According to r²SCAN+rVV10, the ligand transfer F* + Hhfac → hfac* + HF, which hands hfac to a top Al atom (originally bonded to 6 F) on α-AlF$_3$(01$\bar{1}$2), six-coordinated site (1.92 nm² slab cell) has a r(O-Al) at the TS, bond formed of 2.31 Å, a r(H-F) at the TS, bond formed of 0.98 Å, a H-O separation at the saddle point (bond broken in the reaction) of 1.46 Å, a F-Al separation at the saddle point (bond broken in the reaction) of 2.36 Å and a lower bound on the imaginary frequency of the transition state of 143 cm⁻¹.